rutile SnO2 (P42/mnm)
functional: r2SCAN
calculated minimum direct energy gap: 1.768 eV
observed: band gap 3.5 eV (approximate)

monoclinic Al2Se2S (Cm, no. 8), keeping the Ga2Se2S lattice
functional: r2SCAN+D3(BJ)
calculated minimum direct energy gap: 2.766 eV